Q: What does one-shot HSE06 on r2SCAN+rVV10 orbitals and geometries give for an isolated slab with 5 metal-atom layers built from bulk P42/nmc Hf0.5Zr0.5O2 in the (101) orientation (3.6 × 3.6 × 5.2 Å cell setting, Hf/Zr ordered in alternate layers, substitutional NH on 2 O site(s) per 45 Å² of each surface) (remark: not checked against measurements; sensitive to the arrangement of H; the k-mesh can miss a band edge)?
A: The IP (surface with the higher vacuum level) is 6.07 eV, the ionization energy (IE) on the side with the lower vacuum energy is 6.03 eV, the EA (higher-vacuum-level surface) is 1.32 eV, the electron affinity of the surface with the lower vacuum level is 1.28 eV and the calculated band-gap energy (counting any surface states) is 4.75 eV.

Q: What does r2SCAN+rVV10 give for a free-standing ZrO2 slab (parent phase: non-polar orthorhombic Pbcn, orientation: (100), cation layers: 6) (indexing cell 5.0 × 5.6 × 5.2 Å, biaxial strain: -1.5%, adsorbates: none) (remark: not checked against measurements; the Pbcn crystal isn't quite a minimum; the film left that phase as it relaxed, and what it became depends on the search; the k-mesh can miss a band edge)?
A: The mean ionization potential (IP) of the top and bottom surfaces is 7.67 eV, the electron affinity averaged over both surfaces is 3.71 eV and the calculated band-gap energy (counting any surface states) is 3.96 eV.

Q: What does one-shot HSE06 on r2SCAN+rVV10 orbitals and geometries give for a free-standing (111) film of 5 cation layers cut from polar orthorhombic (Pca21) HfO2 (polar axis c, with 4 × (O replaced by 2 F) on each face per 45 Å² cell) (remark: this method missed its lab check; the k-mesh can miss a band edge)?
A: The E_vac − E_VBM(bulk) at the positive polar surface is 9.37 eV and the ionization energy from the bulk VBM at the negative polar surface is 10.75 eV.